Simulation summary

wurtzite gallium nitride (space group #186), Rh_i defect, charge +1, spin 1, about C3v symmetry, nucleus: N with 4 Ga at 1.94 to 2.05 Å and 1 Rh at 2.42 Å, 2.42 Å from the atom with the most spin, mean of 3 alike by r2SCAN on HSE06 geometries (remark: in a test radical the isotropic part was over 25% off the all-electron value) -> ¹⁴N isotropic hyperfine coupling constant 20.5 MHz, ¹⁴N dipolar HFCC A_dip (A∥ = A_iso + 2A_dip) 2.43 MHz
cubic copper (Cu) (space group #225), solute element Ge at the (111)-oriented free surface, surface: unreconstructed (557), step type: A, terrace width: 12.4 Å, step length per Ge: 7.6 Å, site: step-attached adatom by DFT-PBEsol -> height relative to the unrelaxed step edge -0.12 Å, lateral offset from the unrelaxed step edge toward the lower terrace 2.05 Å, shortest Ge-Cu interatomic distance 2.44 Å
reaction HCOOH* → HCO* + OH* on Ru(10-15) precovered with 1.2 dmpd per nm², 1.69 nm² cell, dmpd: 2,4-dimethylpentadienyl by optB88-vdW//rev-vdW-DF2 (remark: the same calculation in rev-vdW-DF2 missed its lab check on clean surfaces' barriers; any barrier to entering the layer is left out) -> TS energy vs. gas-phase reactant -0.93 eV
diamond cubic silicon (space group #227), In_Si-Pt_Si associate, total spin moment of 1 μB in the 0 charge state and 0 μB in the -1 charge state by DD-r2SCAN -> mass-weighted displacement ΔQ between charge states 0 and -1 2.85 amu^½ Å, peak atomic displacement for the 0/-1 charge-state pair 0.15 Å